{"formula": "Ba2BiTaS6", "sg": "Fm-3m", "case": "at 2 gigapascals", "xc": "HSE06@PBE", "calculated band gap [eV]": 1.88}
{"formula": "Al3NSb2", "sg": "P3m1", "case": "-1.2% biaxial strain in the (0001) plane", "xc": "GGA-PBE", "a [angstrom]": 3.926, "lattice constant c [angstrom]": 10.15, "density [g cm⁻³]": 4.149, "average nearest-neighbour interatomic distance [angstrom]": 2.301, "distance from nitrogen to the closest atom in its first coordination shell [angstrom]": 1.873, "longest N–neighbour distance in the first coordination sphere [angstrom]": 1.873}
{"formula": "TiWO5", "sg": "I4mm", "xc": "PW91", "heat of formation [eV atom⁻¹]": -2.48}
{"formula": "TlPbI3", "sg": "Pm-3m", "xc": "PET-OMAD-S (machine-learned potential)", "remark": "without LO-TO splitting", "highest optical phonon frequency at Γ [cm^-1]": 92}
{"formula": "Ge3Sn", "sg": "P3m1", "xc": "MACE-MPA-0 (machine-learned potential)", "softest optical mode frequency at q = 0 (negative if unstable) [cm^-1]": 61.08}
{"formula": "SnSi2O6", "sg": "C2", "case": "uniaxial [100] strain of -1%", "xc": "rigid-ion Morse (force field)", "volume [Å^3/atom]": 14.7}
{"formula": "Ba2MnSnO6", "sg": "P-3m1", "xc": "RPBE", "highest spin magnetic moment among all atomic sites [Bohr magnetons]": 2.759}
{"formula": "YScIn2N4", "sg": "Cm", "xc": "r2SCAN meta-GGA", "heat of formation [eV atom⁻¹]": -1.01}
{"formula": "SrCaCd4As4", "sg": "C2/m", "xc": "PET-OMAD-S (machine-learned potential)", "Hill shear modulus [GPa]": 28.94, "E_Hill [GPa]": 73.07, "Hill-averaged Poisson ratio": 0.263, "polycrystalline P-wave velocity [km/s]": 3.870, "S-wave velocity of the polycrystalline material [km/s]": 2.196, "Debye temperature from elastic constants [K]": 251.1}
{"formula": "Li2ScSbS4", "sg": "C2/m", "xc": "GGA-PBEsol", "electron band mass [m₀]": 0.83}
{"formula": "AlBNAs", "sg": "P-6m2", "xc": "HSE06 hybrid DFT", "calculated minimum direct energy gap [eV]": 1.285}
{"formula": "HfTi3O8", "sg": "Cmmm", "case": "ε_biax = +1.5% in the (010) plane", "xc": "GGA-PBE", "longest Hf–neighbour distance in the first coordination sphere [angstrom]": 2.095, "out-of-plane strain normal to (010) [%]": -0.473}